Calculated properties

| formula | symmetry | case | functional | remark | result |
|---|---|---|---|---|---|
| α-trisilicon tetranitride | - | sulfur-on-nitrogen substitution (site 4 of 4), on 1 of 16 sublattice sites | PBE | doubtful: it includes the strain energy of another functional's geometry | substitution energy E_sub 4.65 eV |
| (112̄0)-oriented CHf₂N surface | R3̄m, rhombohedral | 8.1 Å thick film | PBEsol | - | surface energy γ 3.45 J/m^2 |
| Al₅As₆Ga | Cm, monoclinic | silicon-on-arsenic substitution (site 2 of 6), on 1 of 18 sublattice sites | HSE06 | doubtful | net spin magnetisation per cell 1 Bohr magnetons |
| As₂GaIn₃Sb₂ | P4̄m2, tetragonal | neutral indium-site vacancy (next to 4 As), 32-site supercell | PBE | - | average outward breathing displacement of the defect's nearest neighbours -0.303 angstrom; maximum displacement of a host atom from its unrelaxed position 0.313 angstrom |
| lanthanum gallium oxide (LaGaO₃) | Imma, orthorhombic | titanium-on-lanthanum substitution, on 1 of 6 sublattice sites | PET-OMat-S (machine-learned potential) | - | substitution energy E_sub 2.98 eV |
| NbO₆Sr₂Ti | P4/mmm, tetragonal | - | LDA | doubtful: it includes the strain energy of another functional's geometry | formation energy -3.42 eV/atom |
| Sb₄Se₃Te₃ | Cm, monoclinic | sheet, layer number N = 1 | SevenNet-0+D3(BJ) (machine-learned potential) | - | formation energy -0.12 eV/atom |
| Al₅GaN₆ | - | (10-10) film, ~9 Å slab cut parallel to {11-20} of the hexagonal parent structure, with Sc occupying the outermost Al sites | HSE06 | - | valence band maximum below the vacuum level 4.45 eV |